β-Ga2O3, defect pair of a calcium atom occupying a gallium lattice site and a silicon atom occupying a gallium lattice site, charge +1, spin 1/2, on the Ga site with 4 O at a mean 1.84 Å and the Ga site with 6 O at a mean 2.00 Å, about C1 symmetry, nucleus: Ga with 6 O at 1.93 to 2.06 Å, 2.06 Å from the atom with the most spin by DD-PBE0 on HSE06 geometries -> ⁶⁹Ga quadrupolar coupling constant C_Q 15.4 MHz, Voronoi atomic spin population ρ -0.005 electrons